Simulation summary

Compound & Space group & System & Theory & Result & lab value \\
\hline
wurtzite LiF & P6_3mc, hexagonal & (11-20)-plane biaxial strain: +2% & PBE0@PBE & computed minimum direct energy gap 10.58 eV & unstrained LiF (Fm-3m): band gap = 14.4 eV \\
Mg4CdO5 & Immm & - & HSE03 & computed minimum direct energy gap 4.450 eV & - \\
IrTiO4 & Cmmm, orthorhombic & uniaxially strained by -2% along [001] & MACE-MPA-0 (machine-learned potential) & average volume per atom 11.0 Å3/atom & - \\
HfSeTe & P63mc & - & HSE03 & computed minimum direct energy gap 1.038 eV & - \\
AlBN2 & Pmmn & - & rev-vdW-DF2 & computed minimum direct energy gap 3.714 eV & - \\
Ni9Pt2Fe & P4/mmm, tetragonal & uniaxially strained by +1% along [001] & PBEsol & magnetic moment 0.79 μ_B/atom & - \\
WHfLi2O6 & R3, rhombohedral & uniaxially strained by +1.2% along [0001] & SevenNet-0 (machine-learned potential) & average volume per atom 11.1 Å3/atom & - \\
GeSi13 & R3m, rhombohedral & (0001)-plane biaxial strain: -1% & optB88-vdW & computed minimum direct energy gap 1.600 eV & - \\
LaInTe3 & P3m1 & - & PBE+D3(BJ) & G_VRH 10.88 GPa; isotropic Young's modulus in the Voigt–Reuss–Hill (VRH) scheme 29.25 GPa; c11 48.48 GPa; c12 23.89 GPa; c13 25.17 GPa & - \\
Zr3SiO8 & P2/m, monoclinic & - & rigid-ion Morse (force field) & average volume per atom 11.7 Å3/atom & - \\
SiGe & P21/m & -1.2% biaxial strain in the (001) plane & PBE & average volume per atom 21.7 Å3/atom & - \\
In4Te5O & Cm, monoclinic & - & SevenNet-l3i5+D3(BJ) (machine-learned potential) & B_0 18 GPa & - \\
theta-Al2O3 & - & (001)-plane biaxial strain: +3% & PBE & computed band gap 4.06 eV & unstrained Al2O3 (θ, C2/m): band gap = 7.4 eV \\
Al2Li2SiGe3O12 & P1, triclinic & - & revTPSS & computed minimum direct energy gap 3.887 eV & - \\
TaHfCSi & P4/mmm, tetragonal & - & PBEsol & computed band gap 0.00 eV & - \\
zinc-blende GaAs & F-43m & -1.5% biaxial strain in the (110) plane & PBE & minimum optical phonon frequency ω_min at the Γ point (imaginary modes negative) 255.6 cm-1 & - \\